First-principles data

Formula	Space group	System	Method	Remark	Result
interstitial Y in amorphous W39Si23N38	-	relaxed from the largest voids, site-averaged	r2SCAN	a learned potential made the glass	Bader charge of Y (at the easiest hop's saddle) 1.92 e; Bader volume of Y (at the easiest hop's saddle) 13.0 Å³; magnetic moment of Y (at the easiest hop's saddle) 0 μB; distance from Y to its nearest atom (at the easiest hop's saddle) 2.21 Å
Ni2Si	Pnma	Y on Si's site	r2SCAN	-	Bader charge of Y 1.47 e; magnetic moment of Y 0 μB; relaxation volume 15.0 Å³; shortest Y-Ni distance 2.49 Å; shortest Y-Si distance 3.08 Å
hafnium orthosilicate	I41/amd	defect pair of a Si antisite on the Hf site and an Y-for-Hf substitution, charge -1, atom: Y with 8 O at 2.17 to 2.49 Å, part of the defect	r2SCAN	-	Bader charge of Y (ground state) 2.28 e